DFT results

Task: estimate the r2SCAN meta-GGA result for the neutral Zn vacancy in AlZn2LiO4 (I-42m, tetragonal) (simulation box of 40 atoms).
Answer: total magnetic moment per cell 2 Bohr magnetons and maximum atom-resolved spin moment 0.320 Bohr magnetons